First-principles data

| Formula | Case | Method | Remark | Arrhenius activation energy of the reaction from the adsorbed state (250 °C) [eV] | Log10 of the rate constant of the reaction from the adsorbed state in s⁻¹ (250 °C) | Log10 of the reverse rate constant in s⁻¹ (250 °C) | Arrhenius activation energy of desorption of the gaseous product (250 °C) [eV] | Log10 of the rate constant of desorption of the gaseous product in s⁻¹ (250 °C) | Log10 of the reaction probability per collision (250 °C) |
|---|---|---|---|---|---|---|---|---|---|
| a-HfO2 (6.7 OH/nm²) | reaction O-H* + LaCp3 → O-La(C5H5)2* + CpH (LaCp3 = tris(cyclopentadienyl)lanthanum) at a full inhibitor layer of butanethiol (bound by BuSH + OH* → C4H9S* + H2O; 3.3 per nm²), less one molecule per cell,, 1.19 nm² supercell, gas pressure 10 Pa | transition-state theory on HSE06-D3(BJ)//r²SCAN+rVV10 | not checked against measurements; one patch of a glass that a learned potential made; with estimated vibrations | 0.89 | 4.6 | 9.0 | 0.55 | 11.1 | -0.2 |